First-principles data

When the As_{N} defect in wurtzite AlN (charge +1, spin 1/2, about C3v symmetry, nucleus: Al with 4 N at 1.86 to 1.93 Å, 4.77 Å from the atom with the most spin, mean of 3 alike) is calculated with HSE06 (remark: the isotropic part lacks core polarization), the ²⁷Al isotropic hyperfine coupling constant is 5.17 MHz and the axial hyperfine coupling constant b of ²⁷Al with A∥ = a + 2b is 1.44 MHz. When the O_{i} defect in alpha-Al2O3 (charge -1, spin 1/2, about C2 symmetry, nucleus: Al with 6 O at 1.82 to 2.02 Å, 3.95 Å from the atom with the most spin, mean of 2 alike) is calculated with DD-PBE0 on HSE06 geometries (remark: this charge is never the stable one; the isotropic part lacks core polarization), the ²⁷Al isotropic hyperfine coupling constant is 7.69 MHz and the axial hyperfine coupling constant b of ²⁷Al with A∥ = a + 2b is 0.96 MHz.